When Sb on a Si site at the Σ5 (210)[001] symmetric tilt grain boundary of CaF2-type NiSi2 (1 solute atom per 1.30 nm²) is calculated with RPBE (remark: not checked against measurements), the minimum segregation energy over all sites, relative to a substitutional site in bulk NiSi2 (negative if bound) is -1.29 eV.